the reaction Mo(N(CH3)2)4* → Mo(CH3NCH2)(N(CH3)2)3* + H* on Si-terminated tetragonal MoSi2(112) precovered with 6.1 Cl per nm², 1.65 nm² cell
functional: rev-vdW-DF2
remark: this method missed its lab check on clean surfaces' barriers; the surface itself rearranges; the layer rearranges into a higher form than its reference, and a lower one may exist; the search may have missed a lower arrangement of the layer; may include a further rebuilding of the surface; it binds differently on the clean surface
ΔEa,app (covered − clean), with gas-phase reference states: 1.28 eV

reaction AlH3(N(CH3)3)* → AlH2(N(CH3)3)* + H* on Mo(110) precovered with 2.3 (Cp) per nm², 1.75 nm² cell
functional: rev-vdW-DF2
remark: this method missed its lab check on clean surfaces' barriers; the clean surface's cell may differ in width
ΔEa,app (covered − clean), with gas-phase reference states: 0.31 eV

reaction AlH3(N(CH3)3)* → AlH3* + N(CH3)3* on Al/Ir-terminated IrAl(110) precovered with 6.8 Cl per nm², 1.02 nm² cell
functional: rev-vdW-DF2
remark: this method missed its lab check on clean surfaces' barriers
ΔEa,app (covered − clean), with gas-phase reference states: 0.42 eV

SiCl4* → SiCl3* + Cl* over Si-terminated Mo3Si(110) in the presence of 3.7 N(CH3)2 per nm², 1.35 nm² cell
functional: rev-vdW-DF2
remark: this method missed its lab check on clean surfaces' barriers; the search may have missed a lower arrangement of the layer; DFT didn't follow the whole path; the clean surface's value is doubtful
ΔEa,app (covered − clean), with gas-phase reference states: 1.02 eV

reaction Ni(Me-amd)2* → Ni(Me-amd)* + Me-amd* on Al/Ni-terminated NiAl(110) precovered with 11.0 H per nm², 1.64 nm² cell, Me-amd: N,N'-dimethylacetamidinate
functional: rev-vdW-DF2
remark: this method missed its lab check on clean surfaces' barriers; the barrier may be far too high, as the path may not begin at the reactant's lowest pose; it binds differently on the clean surface
ΔEa,app (covered − clean), with gas-phase reference states: 0.91 eV

reaction SiH2I2* → SiH2I* + I* on Si-terminated PtSi(011) (axes b < a < c) precovered with 4.4 PF3 per nm², 1.58 nm² cell
functional: RPBE//rev-vdW-DF2
remark: the layer has a lower arrangement that the search missed; the surface itself rearranges; the layer rearranges into a higher form than its reference, and a lower one may exist; the search may have missed a lower arrangement of the layer; it binds differently on the clean surface
ΔEa,app (covered − clean), with gas-phase reference states: 1.61 eV

reaction Ti(N(CH3)2)3(Cp)* → Ti(CH3NCH2)(N(CH3)2)2(Cp)* + H* on Si-terminated C54-TiSi2(111) precovered with 4.4 I per nm², 1.82 nm² cell
functional: r²SCAN+rVV10//rev-vdW-DF2
remark: the same calculation in rev-vdW-DF2 missed its lab check on clean surfaces' barriers; it binds differently on the clean surface
ΔEa,app (covered − clean), with gas-phase reference states: 0.38 eV

AlH3(N(CH3)3)* dissociation to AlH3* and N(CH3)3* on a ruthenium (0001) surface precovered with 11.8 F nm⁻², 1.02 nm² cell
functional: optB88-vdW//rev-vdW-DF2
remark: the same calculation in rev-vdW-DF2 missed its lab check on clean surfaces' barriers; only an estimate, as no saddle converged; the clean surface's value is doubtful
ΔEa,app (covered − clean), with gas-phase reference states: 1.20 eV

WO2Cl2(a) → WO2Cl(a) + Cl(a) on Si-terminated t-WSi2(112) predosed to a coverage of 18.5 W atoms/nm², 1.24 nm² cell
functional: rev-vdW-DF2
remark: this method missed its lab check on clean surfaces' barriers; the surface itself rearranges; the layer is metastable; the clean surface's value is doubtful
ΔEa,app (covered − clean), with gas-phase reference states: -5.23 eV

reaction Ni(tmeda)Cl2* → NiCl2* + tmeda* on Ni/Si-terminated NiSi(111) precovered with 2.6 Si per nm², 1.54 nm² cell, tmeda: tetramethylethylenediamine
functional: optB88-vdW//rev-vdW-DF2
remark: the same calculation in rev-vdW-DF2 missed its lab check on clean surfaces' barriers; the saddle has no imaginary mode on a rigid slab; the surface itself rearranges; the clean surface's value is doubtful; DFT didn't follow the whole path; further bonds break past the saddle; it binds differently on the clean surface
ΔEa,app (covered − clean), with gas-phase reference states: 0.61 eV

iodine transfer to the surface (TaI2* → TaI* + I*) on Al-terminated Al3Ta(110) with an initial Al adatom density of 17.2 nm⁻², 1.4 nm² cell
functional: optB88-vdW//rev-vdW-DF2
remark: the same calculation in rev-vdW-DF2 missed its lab check on clean surfaces' barriers; the top lies below the separated reactants or products
ΔEa,app (covered − clean), with gas-phase reference states: -0.02 eV

reaction N2H4* → NH2NH* + H* on Rh(111) precovered with 1.3 hfac per nm², 1.57 nm² cell, hfac: hexafluoroacetylacetonate
functional: RPBE//rev-vdW-DF2
remark: the clean surface's cell may differ in width
ΔEa,app (covered − clean), with gas-phase reference states: -0.22 eV

the reaction Co(iPr-amd)2* → Co(CH3CH(CH3)NC(CH2)NCH(CH3)CH3)(iPr-amd)* + H* on Si-terminated CoSi2(111) precovered with 6.1 Co per nm², 1.49 nm² cell, iPr-amd: N,N'-diisopropylacetamidinate
functional: optB88-vdW//rev-vdW-DF2
remark: the same calculation in rev-vdW-DF2 missed its lab check on clean surfaces' barriers; the program warned about an electronic state; the clean surface was searched harder than the layer; it binds differently on the clean surface
ΔEa,app (covered − clean), with gas-phase reference states: -1.14 eV

HCOOH(ads) → COOH(ads) + H(ads) on Me-amd-precovered (2.5 nm⁻²) Ir(111), 1.61 nm² cell, Me-amd: N,N'-dimethylacetamidinate
functional: RPBE//rev-vdW-DF2
remark: it binds differently on the clean surface; the clean surface's cell may differ in width
ΔEa,app (covered − clean), with gas-phase reference states: -0.13 eV

H2* dissociation to 2 H* on NiSi2(111) (Si-terminated, 7.8 Cl/nm² precoverage), 1.15 nm² cell
functional: r²SCAN+rVV10//rev-vdW-DF2
remark: the same calculation in rev-vdW-DF2 missed its lab check on clean surfaces' barriers; a stray imaginary mode, so a lower structure may lie near; DFT didn't follow the whole path; it binds differently on the clean surface
ΔEa,app (covered − clean), with gas-phase reference states: 0.31 eV

reaction Cu(dmap)2* → Cu(dmap)* + dmap* on Al-terminated θ-CuAl2(001) precovered with 16.4 H per nm², 1.83 nm² cell, dmap: 1-dimethylamino-2-propoxide
functional: RPBE//rev-vdW-DF2
remark: the surface itself rearranges; the layer rearranges into a higher form than its reference, and a lower one may exist; may include a further rebuilding of the surface; the clean surface's value is doubtful; it binds differently on the clean surface; the top lies below the separated reactants or products
ΔEa,app (covered − clean), with gas-phase reference states: 1.74 eV